{"formula": "PdTeO3", "sg": "C2/m, No. 12", "xc": "r2SCAN+rVV10", "average volume per atom [Å3/atom]": 15.2}
{"formula": "FeRhO3", "sg": "R-3c, No. 167", "case": "disordered solid solution", "xc": "r2SCAN+U", "average volume per atom [Å3/atom]": 10.4}
{"formula": "KGeO2(OH)", "sg": "Cmc21, No. 36", "xc": "DFT (r2SCAN)", "average volume per atom [Å3/atom]": 14.2}
{"formula": "BaSrCuGa", "sg": "R3m, No. 160", "xc": "r2SCAN+rVV10", "average volume per atom [Å3/atom]": 34.8}